With HSE06 hybrid DFT, we obtain for a regular Ga atom (as a self-trapping site) near the interface of amorphous SiO2 on amorphous InGaZnO4 (model 2) (at a depth of 4.2 Å in amorphous InGaZnO4 from interface 1, 4-fold coordinated by O) (remark: one site in one model) a total spin magnetic moment (q = 0) of 0.00 μ_B.